[r²SCAN] Mg₂Sc₃Hf (P4/mmm, #123), neutral scandium self-interstitial, 24-atom cell: largest displacement magnitude among host-lattice atoms = 2.991 Å
[r²SCAN] SnNi3S2Se2 (C2), neutral S vacancy, 32-atom cell: largest displacement magnitude among host-lattice atoms = 1.226 Å